Calculations on Ti2Sn(PO4)3 in R-3c with r²SCAN+U shifted to the HSE06 gap yield an ordinary index n_o at 589 nm (E ⊥ c) of 1.96 and a RI at 589 nm (along c) of 1.73.

With DFT (r2SCAN), we obtain for tetragonal TiNiZn5 in P4/mmm a nearest-neighbour Ni–Zn distance of 2.42 Å, a minimum Zn–Zn interatomic distance of 2.59 Å and a nearest-neighbour Ti–Zn distance of 2.69 Å.

Calculations on hexagonal Sn5Bi in P6/mmm with DFT (r2SCAN) yield a principal EFG component V_zz at the Bi site of -29.0 ×10²¹ V/m², a (V_xx − V_yy)/V_zz at the Bi site of 0.00, an unsigned quadrupole coupling constant (QCC) of Bi of 296 MHz and a highest-frequency Bi NQR line of 49.3 MHz.

Calculations on cubic Cu3Al4PaO12 in Im-3 with DFT (r2SCAN) yield a heat of formation of -2.52 eV atom⁻¹.

Calculations on orthorhombic BaPdSi2 in Pmmn with DFT (r2SCAN) yield a principal EFG component V_zz at the Ba site of -4.99 ×10²¹ V/m², a (V_xx − V_yy)/V_zz at the Ba site of 0.78, an unsigned quadrupole coupling constant (QCC) of Ba of 28.5 MHz, a highest-frequency Ba NQR line of 15.6 MHz, a principal EFG component V_zz at the Pd site of 4.54 ×10²¹ V/m² and a (V_xx − V_yy)/V_zz at the Pd site of 0.43.

With DFT (r2SCAN), we obtain for tetragonal SrHfIr2Al in I-4m2 a modulus of rigidity (G) of 40.8 GPa, a Young's modulus of 110 GPa, a Poisson's ratio ν of 0.35, a mass density of 10.8 g/cc, an inverse volume compressibility of 123 GPa and a universal anisotropy of 0.30.

Calculations on orthorhombic TbPtSn in Pnma with DFT (r2SCAN) yield a volume per atom of 21.9 Å^3/atom.

Calculations on orthorhombic CaCuO(AsO4) in P2_12_12_1 with DFT (r2SCAN) yield a number of 3d electrons per copper atom in filled states of 9.0, a DOS-weighted average of E − E_VBM over occupied Cu 3d states of -2.85 eV, a number of 4s electrons per arsenic atom in filled states of 0.5, a DOS-weighted average of E − E_VBM over occupied As 4s states of -8.77 eV, a number of 4p electrons per arsenic atom in filled states of 1.2 and a DOS-weighted average of E − E_VBM over occupied As 4p states of -5.06 eV.

Calculations on monoclinic Sr3Ag3Zn in C2/m with DFT (r2SCAN) yield an ω_p of 2.92 eV, an rms Fermi velocity ⟨v_F²⟩^(1/2) of 4.44 ×10⁵ m/s, an interconnect figure of merit ρλ of 27.5 ×10⁻¹⁶ Ω m², a minimum plasma energy ħω_p of 2.34 eV, a maximum Drude plasma frequency of 3.25 eV and a ρ_0λ along the best axis of 23.5 ×10⁻¹⁶ Ω m².

Calculations on triclinic C14H14Cl2HgN2O in P-1 with r²SCAN+rVV10 yield an electron effective mass at 16° from the b axis of 4.3 m0, an electron effective mass at 20° from c* of 13 m0 and an electron effective mass at 18° from the a axis of 35 m0.

With DFT (r2SCAN), we obtain for rhombohedral Nb2W5 in R-3m an unscreened Drude ħω_p of 6.80 eV, a lowest principal unscreened plasma frequency of 6.49 eV, an energy of the lowest-lying plasmon of 15.24 eV, a localised surface plasmon Q factor (−ε_1/ε_2) for 633 nm light of 0.12, a solar absorptance of an opaque sample of 36 % and a visible light transmittance of a 10 nm film of 19 %.

With DFT (r2SCAN), we obtain for monoclinic Na3LiZnRuO6 in C2 an electron effective mass along a of 1.7 m0, a b-axis electron effective mass of 11 m0 and an out-of-plane (⊥ ab) electron effective mass m* of 12 m0.

With DFT (r2SCAN), we obtain for Zr2Ti2GaC3 in P63/mmc a bulk modulus K of 172 GPa.

Calculations on hexagonal Sc2Pt7Al12 in P-6 with DFT (r2SCAN) yield an average Bader volume of Sc of 11.7 Å³, an average Bader volume of Pt of 34.1 Å³ and an average Bader volume of Al of 6.7 Å³.

With r²SCAN+U, we obtain for monoclinic LiFeMoO4Cl in P2_1/m a spacing between the uppermost valence band and the next one of like spin of 0.00 eV.

Calculations on BaPt2GaGe in P4/nmm with DFT (r2SCAN) yield a nearest-neighbour Pt–Ge distance of 2.56 Å, a nearest-neighbour Pt–Ga distance of 2.60 Å and a nearest-neighbour Ba–Pt distance of 3.42 Å.

With DFT (r2SCAN), we obtain for η-carbide Mo3Ni3C a N_4d(E_F) of Mo in states/(eV·Mo atom) of 1.14, a N_3d(E_F) of Ni in states/(eV·Ni atom) of 1.16 and a N_2p(E_F) of C in states/(eV·C atom) of 0.24.

With DFT (r2SCAN), we obtain for tetragonal SrYIn6 in P4/mmm a Bader partial charge averaged over Sr sites of 1.23 e, a Bader partial charge averaged over Y sites of 1.47 e and a Bader partial charge averaged over In sites of -0.45 e.

With hybrid DFT (HSE06), we obtain for β-Ge3N4 in P6_3/m a theoretical minimum direct band gap of 3.70 eV and a bandgap calculated with spin–orbit coupling (SOC) of 3.70 eV.

With r²SCAN+SOC, we obtain for monoclinic KLiMgS2 in C2/m a spin-orbit-induced spin splitting in the valence band of 0.00 meV, a valence-band spin-splitting strength α_v of 0.00 eV Å, a SOC-induced conduction-band spin splitting of 0.00 meV and a spin-splitting parameter α of the conduction band of 0.00 eV Å.

Calculations on triclinic C6H10N4O4 in P-1 with r²SCAN+rVV10 yield a m_e* (DOS) of 4.2 m0, an effective density of states for electrons at T = 300 K of 2.2e+20 per cm³, an energy difference between the first and second conduction bands of 0.19 eV, a hole DOS mass m_dh of 26 m0, a N_V (300 K) of 3.4e+21 per cm³ and an energy spacing of the two uppermost valence bands of 0.01 eV.

With DFT (r2SCAN), we obtain for orthorhombic WRuRhIr in Pmmm a principal EFG component V_zz at the Rh site of 1.11 ×10²¹ V/m² and a (V_xx − V_yy)/V_zz at the Rh site of 0.88.

With DFT (r2SCAN), we obtain for orthorhombic Y4Rh3Si in Pmm2 a heat of formation of -0.84 eV atom⁻¹.

Calculations on tetragonal Rb2AgBrCl6 in I4/mmm with r²SCAN+rVV10 yield a theoretical minimum direct band gap of 0.42 eV.